Calculated properties

PBEsol ΔSCF on r2SCAN+rVV10 geometries predicts that an O atom (in C3H9O4Si; bonded to C and Si; accepting an H bond from O) of the adsorbed product of the step O-SiHMe(OEt)* + O3 → O-SiMe(OEt)(OOOH)* (earlier: SiHMe(OEt)2 binds at O-H and loses OEt as EtOH) on α-cristobalite SiO2(101) surface with 4.9 single silanol groups per nm² (adsorbed at a surface density of 0.61 × 10¹⁴ per cm²) (remark: its lab check passed, but had no case like this; the product may have lower forms) has a BE(O 1s) relative to E_vac of the surface prior to adsorption (single-line experimental calibration) of 538.32 eV and a binding energy offset of the oxygen 1s photoemission peak from the substrate's own peak of 0.38 eV. HSE06 ΔSCF on r2SCAN+rVV10 geometries gives a surface O atom (bonded to 2 Hf, and to Si of the adsorbate; 0.1 Å above the adsorbate-free surface's top heavy atom) beside reacted SiMe3F (split into C3H9Si (on O) and F (on Hf)) on clean monoclinic HfO2(-111) surface (adsorbed at a surface density of 0.76 × 10¹⁴ per cm²) (remark: its lab check passed, but had no case like this; other products may be lower) a BE(O 1s) relative to E_vac of the surface prior to adsorption (single-line experimental calibration) of 536.29 eV and a binding energy offset of the oxygen 1s photoemission peak from the substrate's own peak of 0.81 eV. r2SCAN ΔSCF on r2SCAN+rVV10 geometries predicts that a surface O atom (bonded to 2 Zr, and to W of the adsorbate; 0.1 Å below the adsorbate-free surface's top heavy atom) beside the adsorbed product of the step WF5* → WF4* + F* (earlier: WF6 dissociates at its bond to F) on bare monoclinic ZrO2(-111) (coverage 0.75 per nm²) (remark: its lab check passed, but had no case like this; the product may have lower forms) has a BE(O 1s) relative to E_vac of the surface prior to adsorption (single-line experimental calibration) of 536.36 eV, a binding energy offset of the oxygen 1s photoemission peak from the substrate's own peak of 1.21 eV, an initial-state O 1s chemical shift referenced to the substrate signal of 0.85 eV and a ΔBE_final(O 1s) vs. substrate peak of 0.36 eV. PBEsol ΔSCF on r2SCAN+rVV10 geometries gives a surface O atom (bonded to H and 2 Al, and to Al of the adsorbate; donating 2 H bonds to O; 0.1 Å above the adsorbate-free surface's top heavy atom) beside intact adsorbed AlH3(NEtMe2) on hydroxylated α-Al2O3(0001), with 15.3 bridging OH per nm² (coverage 0.73 per nm²) (remark: its lab check passed, but had no case like this) a BE(O 1s) relative to E_vac of the surface prior to adsorption (single-line experimental calibration) of 536.13 eV and a binding energy offset of the oxygen 1s photoemission peak from the substrate's own peak of 1.79 eV. r2SCAN ΔSCF on r2SCAN+rVV10 geometries predicts that a surface O atom (bonded to Zn, and to C of the adsorbate; accepting an H bond from O; 0.6 Å above the adsorbate-free surface's top heavy atom) beside intact adsorbed acetylacetone (enol) on hydroxylated wurtzite ZnO(0001), with 5.6 bridging OH per nm² (coverage 0.92 per nm²) (remark: the slab has an unscreened polarization field; the slab's own field lowers the top's lines by roughly 0.2 eV against the substrate's; at best metastable, as a reacted form is lower; a bond of the surface opens) has a BE(O 1s) relative to E_vac of the surface prior to adsorption (single-line experimental calibration) of 534.14 eV, a binding energy offset of the oxygen 1s photoemission peak from the substrate's own peak of 0.86 eV and an initial-state O 1s chemical shift referenced to the substrate signal of -0.15 eV.